compound & space group & system & method & formation energy [eV/atom] \\
\hline
LiTh$_{2}$Co$_{3}$ & P6$_{3}$/mmc & without spin polarization & DFT (r2SCAN) & 0.14 \\
CsSnAsSe$_{4}$ & P$\bar{1}$ & - & r2SCAN+rVV10 & -0.54 \\
La$_{2}$ZnGe$_{3}$ & P6/mmm & - & DFT (r2SCAN) & -0.77 \\
Y$_{5}$ScO$_{9}$ & Cm & - & DFT (r2SCAN) & -3.83 \\
LaYAu2Ge2 & P-6m2 & - & DFT (r2SCAN) & -0.94 \\
La$_{4}$RhGe$_{2}$ & I$\bar{4}$2d & - & DFT (r2SCAN) & -0.84 \\
EuIn & Pm$\bar{3}$m & - & DFT (PBE) & -0.50 \\
tetragonal As$_{4}$BaRh$_{4}$Sr & P4/mmm & - & DFT (r2SCAN) & -0.91 \\
Ir$_{2}$FeAl & P4/mmm & - & DFT (r2SCAN) & -0.60 \\
LuCuGe & P6$_{3}$mc & without spin polarization & DFT (r2SCAN) & -0.71 \\
LaRh$_{3}$Pb$_{2}$ & P6/mmm & - & DFT (r2SCAN) & -0.37 \\
ZnBe$_{3}$ReN$_{5}$ & Cc & - & r2SCAN+rVV10 & -0.67 \\